Ga2SnTe [R3m, No. 160], start: HSE06 by G₀W₀@HSE06 with spin-orbit coupling → margin of the class by G0W0 0.13 eV
Cs4Bi3O2F15 [Pmm2, No. 25] by DFT-HSE06 → calculated least direct gap 3.94 eV, calculated band gap with spin-orbit coupling 3.97 eV
Zn2MoSiN4 [Pc] by DFT-r2SCAN → energy above competing phases 50 meV/atom
Ir4Si3 [Pnma, No. 62] by DFT-r2SCAN → magnetic moment 0.00 μB/atom
CuWNO6 [P-1, No. 2] by r2SCAN+rVV10 → magnetic moment 0.00 μB/atom
Rh3Te8 [P2_12_12, No. 18] by DFT-r2SCAN → density 7.79 g/cm³, energy above competing phases 17 meV/atom, cohesive energy 3.51 eV/atom, states at Fermi level 0.43 per eV per atom
diphosphorus triselenide [C2/c, No. 15], non-spin-polarized by r2SCAN+rVV10 → density 3.72 g/cm³, cohesive energy 3.08 eV/atom
Ba4CuInBi4 [I222, No. 23] by DFT-r2SCAN → density 6.66 g/cm³, energy above competing phases 46 meV/atom, cohesive energy 3.23 eV/atom
aluminum vanadate [I-4, No. 82] by DFT-HSE06 → calculated band gap 5.02 eV
Ag3ScGeO5 [C2/m, No. 12] by DFT-r2SCAN → formation energy -1.56 eV/atom
GeMo2O7 [P2_1/c, No. 14] by r2SCAN+rVV10 → volume 10.8 Å³/atom
CaMn3V4O12 [C2/m, No. 12] by r2SCAN+U → volume 10.2 Å³/atom
MnHfTi3N4 [P4/nmm, No. 129] by DFT-r2SCAN → magnetic moment 0.00 μB/atom
GeV2Se5 [P2_1/m, No. 11] by r2SCAN+rVV10 → density 5.29 g/cm³, energy above competing phases -1 meV/atom, cohesive energy 4.17 eV/atom
Ti4Fe3Zn5 [P-6m2, No. 187], double counting: fixed, bands: r2scan, kelvin: 600 by r2SCAN+DMFT at 600 K with a fixed double counting → magnetic ions' share of the states at the poorer edge of the gap by DMFT, taken as 0 if there is no gap or a wide band sets it 0.00 %
Cs3SbTe4 [I-43m, No. 217] by r2SCAN+rVV10 → density 4.60 g/cm³, energy above competing phases 37 meV/atom, cohesive energy 2.73 eV/atom